First-principles data

We ran rev-vdW-DF2//r2SCAN+rVV10 on HfCl4 adsorbed on a full inhibitor layer of phenylphosphonic acid (bound by PhPO3H2 + OH* → PC6H6O3* + H2O; 3.4 per nm²) on OH-terminated amorphous SiO₂ (4.1 OH nm⁻²) (1.45 nm² of surface per supercell) (remark: not checked against measurements; includes a rearrangement of the surface; one patch of a glass that a learned potential made; the slab has a lower form) and found that its molecular adsorption energy (negative if bound) is -1.15 eV.